First-principles data

r2SCAN+rVV10 predicts that Na(100) on KZnF3(100) has a shortest nearest-neighbour distance across the interface of 2.43 Å and an interface dipole of -0.609 eV.
r2SCAN+rVV10 gives Ni2B(101) on CaO(100) a shortest nearest-neighbour distance across the interface of 2.04 Å and an interface dipole of 2.87 eV.
r2SCAN+rVV10 predicts that P-3m1 MgO2H2(0001) on Fd-3m Si(100), fit 2 has a shortest nearest-neighbour distance across the interface of 2.53 Å and an interface dipole of -0.632 eV.
r2SCAN+rVV10 predicts that cubic ZnS(100) on SiO2(001) (P43212) has a shortest nearest-neighbour distance across the interface of 2.01 Å.